According to r2SCAN, Tm3Ir (Pnma, #62) has a Fermi-level density of states of 0.73 per eV per atom.
At the r²SCAN+rVV10 level, La4Sb3As (Cmmm, #65) shows a Fermi-level density of states of 0.066 per eV per atom.
At the r2SCAN level, MoPd2Ag (P4/mmm, #123) shows a Fermi-level density of states of 0.55 per eV per atom.
At the r2SCAN level, YPt2Au (P4/mmm) shows a Fermi-level density of states of 0.20 per eV per atom.
According to r2SCAN, Mg5Pd (P-62m, #189) has a Fermi-level density of states of 0.36 per eV per atom.
At the r2SCAN level, Fe2NiPd6 (Fmmm, #69) shows a Fermi-level density of states of 0.51 per eV per atom.
According to r²SCAN+rVV10, Ba2TaS4 (I4/mmm) has a Fermi-level density of states of 0.28 per eV per atom.
According to r2SCAN, Sr2Au4InAl3 (P-4m2, #115) has a Fermi-level density of states of 0.43 per eV per atom.
According to r2SCAN, Mn3Ge (Pmmn, #59) has a Fermi-level density of states of 0.54 per eV per atom.
According to r2SCAN, HfZr2 (Cmcm, #63) has a Fermi-level density of states of 0.74 per eV per atom.
According to r2SCAN, AgNi2VSe4 (P-42m) has a Fermi-level density of states of 0.43 per eV per atom.
At the r2SCAN level, Zr2NbB6 (P6/mmm, #191) shows a Fermi-level density of states of 0.21 per eV per atom.
At the r2SCAN level, Sr2Pt6SbAs (Pmmn, #59) shows a Fermi-level density of states of 0.37 per eV per atom.
According to r2SCAN, Y4BiSeS2 (P2/m, #10) has a Fermi-level density of states of 0.35 per eV per atom.
At the r2SCAN level, Zr4AlGe7 (I-4m2, #119) shows a Fermi-level density of states of 0.19 per eV per atom.
At the r²SCAN+rVV10 level, LaY2Se3 (Immm, #71) shows a Fermi-level density of states of 0.52 per eV per atom.
At the r2SCAN level, LaNi2Sn2 (P4/nmm, #129) shows a Fermi-level density of states of 0.63 per eV per atom.
At the r2SCAN level, Li2CeFeH8 (P2/m, #10) shows a Fermi-level density of states of 0.16 per eV per atom.
At the r2SCAN level, CaY2AlN (P4/mmm, #123) shows a Fermi-level density of states of 0.11 per eV per atom.
According to r2SCAN, Pd6In2As (P-62m, #189) has a Fermi-level density of states of 0.34 per eV per atom.
At the r2SCAN level, Zr2AuIn (Pmmm, #47) shows a Fermi-level density of states of 0.53 per eV per atom.
According to r2SCAN, Ca16Mg12Zn (Cm, #8) has a Fermi-level density of states of 0.79 per eV per atom.
At the r2SCAN level, TiNi4As2 (P42/mnm, #136) shows a Fermi-level density of states of 0.70 per eV per atom.
According to r2SCAN, MnFeB (Pnma, #62) has a Fermi-level density of states of 0.37 per eV per atom.
At the r2SCAN level, CoPdIn2 (P4/mmm, #123) shows a Fermi-level density of states of 0.37 per eV per atom.
At the r2SCAN level, ZrTi2Nb (P4/mmm, #123) shows a Fermi-level density of states of 0.97 per eV per atom.
At the r2SCAN level, Y2RhPd3Ga4 (P-4m2, #115) shows a Fermi-level density of states of 0.57 per eV per atom.
At the r2SCAN level, LaYPt10 (Pmmm, #47) shows a Fermi-level density of states of 0.64 per eV per atom.
According to r2SCAN, Mg5Zn3 (P63/mcm, #193) has a Fermi-level density of states of 0.25 per eV per atom.
According to r2SCAN, RhIr5 (Cmmm, #65) has a Fermi-level density of states of 0.89 per eV per atom.
At the r2SCAN level, BaMg5Ga3 (Cmcm, #63) shows a Fermi-level density of states of 0.39 per eV per atom.
According to r2SCAN, SnTaS2 (P63/mmc, #194) has a Fermi-level density of states of 0.25 per eV per atom.